{"formula": "the reaction Al(CH3)2* + RhCl(CO)2* → Al(CH3)2Cl* + Rh(CO)2* on Rh(111)", "xc": "harmonic transition-state theory on RPBE//rev-vdW-DF2", "base-10 logarithm of the per-site forward rate constant in s⁻¹ at 200 °C and unit coverages": 9.8, "base-10 logarithm of the per-site forward rate constant in s⁻¹ at 300 °C and unit coverages": 10.4, "base-10 logarithm of the per-site forward rate constant in s⁻¹ at 400 °C and unit coverages": 10.7, "base-10 logarithm of the per-site reverse rate constant in s⁻¹ at 300 °C and unit coverages": 12.4}
{"formula": "elementary step HCO* → CH* + O* on O-covered Ir(111) with 7.8 preadsorbed O atoms per nm²", "case": "1.03 nm² surface supercell", "xc": "harmonic transition-state theory on RPBE//rev-vdW-DF2", "log10 of the forward rate coefficient in s⁻¹ at 200 °C": -7.3, "log10 of the forward rate coefficient in s⁻¹ at 300 °C": -3.7, "log10 of the forward rate coefficient in s⁻¹ at 400 °C": -1.2, "base-10 logarithm of the per-site reverse rate constant in s⁻¹ at 300 °C and unit coverages": 5.5}
{"formula": "reaction Al(dmap)(CH3)* → Al(dmap)* + CH3* on Al-terminated θ-CuAl2(001)", "case": "dmap: 1-dimethylamino-2-propoxide", "xc": "harmonic transition-state theory on rev-vdW-DF2", "remark": "this method missed its lab check on barriers", "log10 of the forward rate coefficient in s⁻¹ at 200 °C": 6.8, "log10 of the forward rate coefficient in s⁻¹ at 300 °C": 7.7, "log10 of the forward rate coefficient in s⁻¹ at 400 °C": 8.4, "base-10 logarithm of the per-site reverse rate constant in s⁻¹ at 300 °C and unit coverages": 9.4}
{"formula": "reaction Mo(CH2CHCH2)Cp(CO)2* → Mo(cyclo[CCHCHCHCH])(CH2CHCH2)(CO)2* + H* on Mo(110)", "xc": "harmonic transition-state theory on rev-vdW-DF2", "remark": "this method missed its lab check on barriers; it probably has a faster way to split", "log10 of the forward rate coefficient in s⁻¹ at 200 °C": 4.2, "log10 of the forward rate coefficient in s⁻¹ at 300 °C": 5.7, "log10 of the forward rate coefficient in s⁻¹ at 400 °C": 6.8, "base-10 logarithm of the per-site reverse rate constant in s⁻¹ at 300 °C and unit coverages": -2.2, "log10 γ at 300 °C, γ = reaction probability per gas-surface collision": 0.0}
{"formula": "dissociation of adsorbed CH3C(C)C(CH2)CH3 into adsorbed CH3C(CH2)C(C)CH2 and H on Ru(10-15)", "xc": "harmonic transition-state theory on r2SCAN+rVV10//rev-vdW-DF2", "remark": "the same calculation in rev-vdW-DF2 missed its lab check on barriers", "log10 of the forward rate coefficient in s⁻¹ at 200 °C": 12.0, "log10 of the forward rate coefficient in s⁻¹ at 300 °C": 12.1, "log10 of the forward rate coefficient in s⁻¹ at 400 °C": 12.2, "base-10 logarithm of the per-site reverse rate constant in s⁻¹ at 300 °C and unit coverages": 7.4}
{"formula": "the reaction Al(CH3)3Cl* + Ta(CH3)3Cl* → Ta(CH3)4Cl* + Al(CH3)2Cl* on Al-terminated Al3Ta(110)", "xc": "harmonic transition-state theory on RPBE//rev-vdW-DF2", "remark": "only an estimate, as no saddle converged", "base-10 logarithm of the per-site forward rate constant in s⁻¹ at 200 °C and unit coverages": -5.7, "base-10 logarithm of the per-site forward rate constant in s⁻¹ at 300 °C and unit coverages": -2.7, "base-10 logarithm of the per-site forward rate constant in s⁻¹ at 400 °C and unit coverages": -0.7, "base-10 logarithm of the per-site reverse rate constant in s⁻¹ at 300 °C and unit coverages": 7.0}
{"formula": "surface reaction C2H6* → C2H5* + H* on the Ni-terminated δ-Ni2Si(100) surface (axes b < a < c)", "xc": "harmonic transition-state theory on rev-vdW-DF2", "remark": "this method missed its lab check on barriers", "log10 of the forward rate coefficient in s⁻¹ at 200 °C": 5.4, "log10 of the forward rate coefficient in s⁻¹ at 300 °C": 6.7, "log10 of the forward rate coefficient in s⁻¹ at 400 °C": 7.5, "base-10 logarithm of the per-site reverse rate constant in s⁻¹ at 300 °C and unit coverages": 9.2, "log10 γ at 300 °C, γ = reaction probability per gas-surface collision": -5.0}
{"formula": "Mo(NH2)F3* dissociation to Mo(NH2)F2* and F* on the Mo/N termination of β-Mo2N(001)", "xc": "harmonic transition-state theory on rev-vdW-DF2", "remark": "this method missed its lab check on barriers; an earlier saddle may be higher", "log10 of the forward rate coefficient in s⁻¹ at 200 °C": 4.2, "log10 of the forward rate coefficient in s⁻¹ at 300 °C": 5.8, "log10 of the forward rate coefficient in s⁻¹ at 400 °C": 6.9, "base-10 logarithm of the per-site reverse rate constant in s⁻¹ at 300 °C and unit coverages": 8.2}
{"formula": "HCHO(a) → HCO(a) + H(a) on the Si-terminated (111) face of CoSi2", "xc": "harmonic transition-state theory on optB88-vdW//rev-vdW-DF2", "remark": "the same calculation in rev-vdW-DF2 missed its lab check on barriers", "log10 of the forward rate coefficient in s⁻¹ at 200 °C": 6.3, "log10 of the forward rate coefficient in s⁻¹ at 300 °C": 7.5, "log10 of the forward rate coefficient in s⁻¹ at 400 °C": 8.4, "base-10 logarithm of the per-site reverse rate constant in s⁻¹ at 300 °C and unit coverages": 6.8, "log10 γ at 300 °C, γ = reaction probability per gas-surface collision": -0.2}
{"formula": "the reaction Ir(CH3)F5* + H* → IrF5* + CH4* on Al/Ir-terminated IrAl(110)", "xc": "harmonic transition-state theory on optB88-vdW//rev-vdW-DF2", "remark": "the same calculation in rev-vdW-DF2 missed its lab check on barriers; only an estimate, as no saddle converged", "base-10 logarithm of the per-site forward rate constant in s⁻¹ at 200 °C and unit coverages": 1.4, "base-10 logarithm of the per-site forward rate constant in s⁻¹ at 300 °C and unit coverages": 3.7, "base-10 logarithm of the per-site forward rate constant in s⁻¹ at 400 °C and unit coverages": 5.4, "base-10 logarithm of the per-site reverse rate constant in s⁻¹ at 300 °C and unit coverages": -8.1}
{"formula": "Al(CH3)F(ads) → AlF(ads) + CH3(ads) on mixed-terminated (Al/Co) CoAl(110)", "xc": "harmonic transition-state theory on r2SCAN+rVV10//rev-vdW-DF2", "remark": "the same calculation in rev-vdW-DF2 missed its lab check on barriers; the slab's lower magnetic state isn't used", "log10 of the forward rate coefficient in s⁻¹ at 200 °C": 10.7, "log10 of the forward rate coefficient in s⁻¹ at 300 °C": 10.9, "log10 of the forward rate coefficient in s⁻¹ at 400 °C": 11.0, "base-10 logarithm of the per-site reverse rate constant in s⁻¹ at 300 °C and unit coverages": 7.2}
{"formula": "dissociation of adsorbed SiH2F into adsorbed SiH2 and an adsorbed F atom on Si-terminated PtSi(011) (axes b < a < c)", "xc": "harmonic transition-state theory on RPBE//rev-vdW-DF2", "log10 of the forward rate coefficient in s⁻¹ at 200 °C": 3.1, "log10 of the forward rate coefficient in s⁻¹ at 300 °C": 4.6, "log10 of the forward rate coefficient in s⁻¹ at 400 °C": 5.7, "base-10 logarithm of the per-site reverse rate constant in s⁻¹ at 300 °C and unit coverages": 3.6}
{"formula": "TaNF3* dissociation into TaF3* and N* on the N-terminated ε-TaN(10-11) surface", "xc": "harmonic transition-state theory on r2SCAN+rVV10//rev-vdW-DF2", "remark": "the same calculation in rev-vdW-DF2 missed its lab check on barriers", "log10 of the forward rate coefficient in s⁻¹ at 200 °C": -32.1, "log10 of the forward rate coefficient in s⁻¹ at 300 °C": -24.2, "log10 of the forward rate coefficient in s⁻¹ at 400 °C": -18.7, "base-10 logarithm of the per-site reverse rate constant in s⁻¹ at 300 °C and unit coverages": -16.1}
{"formula": "*CH3NC(CH3)NCH2 → *CH3NC(CH3)NCH + *H on the Al/Ni-terminated NiAl(110) facet", "xc": "harmonic transition-state theory on RPBE//rev-vdW-DF2", "log10 of the forward rate coefficient in s⁻¹ at 200 °C": 5.9, "log10 of the forward rate coefficient in s⁻¹ at 300 °C": 7.1, "log10 of the forward rate coefficient in s⁻¹ at 400 °C": 8.0, "base-10 logarithm of the per-site reverse rate constant in s⁻¹ at 300 °C and unit coverages": 8.7, "log10 γ at 300 °C, γ = reaction probability per gas-surface collision": -4.1}
{"formula": "ligand-loss step on Al/Rh-terminated RhAl(110) (Rh(CH3CH(CH2)CH3)Cl2* → RhCl2* + CH3CH(CH2)CH3*)", "xc": "harmonic transition-state theory on rev-vdW-DF2", "remark": "this method missed its lab check on barriers", "log10 of the forward rate coefficient in s⁻¹ at 200 °C": 5.0, "log10 of the forward rate coefficient in s⁻¹ at 300 °C": 6.4, "log10 of the forward rate coefficient in s⁻¹ at 400 °C": 7.3, "base-10 logarithm of the per-site reverse rate constant in s⁻¹ at 300 °C and unit coverages": 4.3}
{"formula": "dissociation of adsorbed CH2CHCH2O into adsorbed CH2CHCH2 and O on Cu(111)", "xc": "harmonic transition-state theory on rev-vdW-DF2", "remark": "this method missed its lab check on barriers", "log10 of the forward rate coefficient in s⁻¹ at 200 °C": 5.4, "log10 of the forward rate coefficient in s⁻¹ at 300 °C": 6.7, "log10 of the forward rate coefficient in s⁻¹ at 400 °C": 7.7, "base-10 logarithm of the per-site reverse rate constant in s⁻¹ at 300 °C and unit coverages": 7.9}
{"formula": "the reaction cyclo[CH2CH2CH2CH2CH2CH2]* → cyclo[CH2CH2CH2CH2CH2CH]* + H* on Si-terminated tetragonal WSi2(112)", "xc": "harmonic transition-state theory on RPBE//rev-vdW-DF2", "remark": "the reactant is unbound in this method, so this means little", "log10 of the forward rate coefficient in s⁻¹ at 200 °C": -2.9, "log10 of the forward rate coefficient in s⁻¹ at 300 °C": -0.3, "log10 of the forward rate coefficient in s⁻¹ at 400 °C": 1.6}
{"formula": "*Sc(C2H5)Br2 + *H → *ScBr2 + *C2H6 on the mixed Al/Sc-terminated Al3Sc(111) surface", "xc": "harmonic transition-state theory on RPBE//rev-vdW-DF2", "remark": "the saddle is only one stage's, and another may be higher; DFT didn't follow the whole path", "base-10 logarithm of the per-site forward rate constant in s⁻¹ at 200 °C and unit coverages": 6.3, "base-10 logarithm of the per-site forward rate constant in s⁻¹ at 300 °C and unit coverages": 7.5, "base-10 logarithm of the per-site forward rate constant in s⁻¹ at 400 °C and unit coverages": 8.4, "base-10 logarithm of the per-site reverse rate constant in s⁻¹ at 300 °C and unit coverages": 4.6}
{"formula": "elementary step Mo(CO)6* + * → Mo(CO)5* + CO* on Si-terminated Mo3Si(110)", "xc": "harmonic transition-state theory on optB88-vdW//rev-vdW-DF2", "remark": "the same calculation in rev-vdW-DF2 missed its lab check on barriers", "log10 of the forward rate coefficient in s⁻¹ at 200 °C": 4.1, "log10 of the forward rate coefficient in s⁻¹ at 300 °C": 5.4, "log10 of the forward rate coefficient in s⁻¹ at 400 °C": 6.4, "log10 γ at 300 °C, γ = reaction probability per gas-surface collision": -6.9}
{"formula": "the reaction CHOH* → COH* + H* on Si/Ti-terminated Ti5Si3(0001)", "xc": "harmonic transition-state theory on r2SCAN+rVV10//rev-vdW-DF2", "remark": "the same calculation in rev-vdW-DF2 missed its lab check on barriers; run without spin, with rev-vdW-DF2's change with spin added; the program warned about an electronic state; the saddle is mainly another motion than the bond's breaking", "log10 of the forward rate coefficient in s⁻¹ at 200 °C": 4.1, "log10 of the forward rate coefficient in s⁻¹ at 300 °C": 5.7, "log10 of the forward rate coefficient in s⁻¹ at 400 °C": 6.8, "base-10 logarithm of the per-site reverse rate constant in s⁻¹ at 300 °C and unit coverages": -2.6}
{"formula": "Cl atom transfer from adsorbed SiClCH3 to the Si-terminated (112) surface of tetragonal MoSi2, leaving SiCH3*", "xc": "harmonic transition-state theory on r2SCAN+rVV10//rev-vdW-DF2", "remark": "the same calculation in rev-vdW-DF2 missed its lab check on barriers", "log10 of the forward rate coefficient in s⁻¹ at 200 °C": 8.5, "log10 of the forward rate coefficient in s⁻¹ at 300 °C": 9.2, "log10 of the forward rate coefficient in s⁻¹ at 400 °C": 9.7}
{"formula": "reaction Ti(N(CH3)2)* + H* → Ti* + HN(CH3)2* on Al-terminated γ-TiAl(110)", "xc": "harmonic transition-state theory on rev-vdW-DF2", "remark": "this method missed its lab check on barriers; the saddle is only one stage's, and another may be higher; DFT didn't follow the whole path", "base-10 logarithm of the per-site forward rate constant in s⁻¹ at 200 °C and unit coverages": -3.2, "base-10 logarithm of the per-site forward rate constant in s⁻¹ at 300 °C and unit coverages": -0.3, "base-10 logarithm of the per-site forward rate constant in s⁻¹ at 400 °C and unit coverages": 1.7, "base-10 logarithm of the per-site reverse rate constant in s⁻¹ at 300 °C and unit coverages": 9.4}
{"formula": "the reaction Ru(tmm)(CO)* → Ru(tmm)* + CO* on Al-terminated RuAl(100)", "case": "tmm: trimethylenemethane", "xc": "harmonic transition-state theory on optB88-vdW//rev-vdW-DF2", "remark": "the same calculation in rev-vdW-DF2 missed its lab check on barriers", "log10 of the forward rate coefficient in s⁻¹ at 200 °C": -3.0, "log10 of the forward rate coefficient in s⁻¹ at 300 °C": -0.3, "log10 of the forward rate coefficient in s⁻¹ at 400 °C": 1.7, "base-10 logarithm of the per-site reverse rate constant in s⁻¹ at 300 °C and unit coverages": 9.9}
{"formula": "the reaction cyclo[C(CH2CH3)(SiCl2)CHCHCHCH]* → cyclo[C(CH2CH3)(SiCl)CHCHCHCH]* + Cl* on Si-terminated NiSi2(111)", "xc": "harmonic transition-state theory on optB88-vdW//rev-vdW-DF2", "remark": "the same calculation in rev-vdW-DF2 missed its lab check on barriers", "log10 of the forward rate coefficient in s⁻¹ at 200 °C": 4.1, "log10 of the forward rate coefficient in s⁻¹ at 300 °C": 5.6, "log10 of the forward rate coefficient in s⁻¹ at 400 °C": 6.7, "base-10 logarithm of the per-site reverse rate constant in s⁻¹ at 300 °C and unit coverages": 2.4}
{"formula": "dissociation of SiH2N(C(CH3)(NCH3))(CH3)* into Me-amd* and SiH2* on the Si-terminated (011) surface of MnP-type RhSi (axes b < a < c)", "case": "Me-amd: N,N'-dimethylacetamidinate", "xc": "harmonic transition-state theory on r2SCAN+rVV10//rev-vdW-DF2", "remark": "the same calculation in rev-vdW-DF2 missed its lab check on barriers", "log10 of the forward rate coefficient in s⁻¹ at 200 °C": 5.5, "log10 of the forward rate coefficient in s⁻¹ at 300 °C": 6.7, "log10 of the forward rate coefficient in s⁻¹ at 400 °C": 7.6, "base-10 logarithm of the per-site reverse rate constant in s⁻¹ at 300 °C and unit coverages": 8.5}
{"formula": "chlorine transfer from adsorbed SiHCl2 to the Si-terminated HfSi(210) surface (b < c < a setting) to form adsorbed SiHCl", "xc": "harmonic transition-state theory on optB88-vdW//rev-vdW-DF2", "remark": "the same calculation in rev-vdW-DF2 missed its lab check on barriers", "log10 of the forward rate coefficient in s⁻¹ at 200 °C": 11.9, "log10 of the forward rate coefficient in s⁻¹ at 300 °C": 12.1, "log10 of the forward rate coefficient in s⁻¹ at 400 °C": 12.2, "base-10 logarithm of the per-site reverse rate constant in s⁻¹ at 300 °C and unit coverages": 8.8}
{"formula": "the reaction CH3CH2CHC* → CH3CHCHC* + H* on Co/Si-terminated CoSi(100)", "xc": "harmonic transition-state theory on RPBE//rev-vdW-DF2", "log10 of the forward rate coefficient in s⁻¹ at 200 °C": 5.7, "log10 of the forward rate coefficient in s⁻¹ at 300 °C": 6.9, "log10 of the forward rate coefficient in s⁻¹ at 400 °C": 7.7, "base-10 logarithm of the per-site reverse rate constant in s⁻¹ at 300 °C and unit coverages": 9.1}
{"formula": "the reaction Al(CH3)3F* → Al(CH3)3* + F* on W(110)", "xc": "harmonic transition-state theory on optB88-vdW//rev-vdW-DF2", "remark": "the same calculation in rev-vdW-DF2 missed its lab check on barriers; a pose with a barely broken bond is lower; only an estimate, as no saddle converged", "log10 of the forward rate coefficient in s⁻¹ at 200 °C": 12.3, "log10 of the forward rate coefficient in s⁻¹ at 300 °C": 12.4, "log10 of the forward rate coefficient in s⁻¹ at 400 °C": 12.5}
{"formula": "SiHI(a) → SiH(a) + I(a) on the Si-terminated (10-12) face of NbSi2", "xc": "harmonic transition-state theory on r2SCAN+rVV10//rev-vdW-DF2", "remark": "the same calculation in rev-vdW-DF2 missed its lab check on barriers; the saddle is mainly another motion than the bond's breaking", "log10 of the forward rate coefficient in s⁻¹ at 200 °C": 6.8, "log10 of the forward rate coefficient in s⁻¹ at 300 °C": 7.8, "log10 of the forward rate coefficient in s⁻¹ at 400 °C": 8.5, "base-10 logarithm of the per-site reverse rate constant in s⁻¹ at 300 °C and unit coverages": 1.0}
{"formula": "the reaction CH3CHCH* → CH2CHCH* + H* on Si/Ti-terminated C54-TiSi2(131) (axes a < b < c)", "xc": "harmonic transition-state theory on optB88-vdW//rev-vdW-DF2", "remark": "the same calculation in rev-vdW-DF2 missed its lab check on barriers", "log10 of the forward rate coefficient in s⁻¹ at 200 °C": 10.2, "log10 of the forward rate coefficient in s⁻¹ at 300 °C": 10.7, "log10 of the forward rate coefficient in s⁻¹ at 400 °C": 11.0, "base-10 logarithm of the per-site reverse rate constant in s⁻¹ at 300 °C and unit coverages": 10.2}
{"formula": "the reaction Zn(C2H5)* → Zn* + C2H5* on Co(0001)", "xc": "harmonic transition-state theory on r2SCAN+rVV10//rev-vdW-DF2", "remark": "the same calculation in rev-vdW-DF2 missed its lab check on barriers", "log10 of the forward rate coefficient in s⁻¹ at 200 °C": 3.5, "log10 of the forward rate coefficient in s⁻¹ at 300 °C": 5.0, "log10 of the forward rate coefficient in s⁻¹ at 400 °C": 6.0, "base-10 logarithm of the per-site reverse rate constant in s⁻¹ at 300 °C and unit coverages": 4.6}
{"formula": "CH2C(CH2)N(a) → CH2C(CH)N(a) + H(a) on the Si-terminated (10-12) face of TaSi2", "xc": "harmonic transition-state theory on optB88-vdW//rev-vdW-DF2", "remark": "the same calculation in rev-vdW-DF2 missed its lab check on barriers; the surface itself rearranges", "log10 of the forward rate coefficient in s⁻¹ at 200 °C": 4.8, "log10 of the forward rate coefficient in s⁻¹ at 300 °C": 6.3, "log10 of the forward rate coefficient in s⁻¹ at 400 °C": 7.3, "base-10 logarithm of the per-site reverse rate constant in s⁻¹ at 300 °C and unit coverages": 7.2}